Calculated properties

| compound | symmetry | system | method | density of states within about 0.2 eV of the Fermi level [states/eV per atom] |
|---|---|---|---|---|
| TiN | #189 | with the lattice vectors of TiO | PBEsol | 0.802 |
| Ru3WTa | #63 | - | LDA | 0.727 |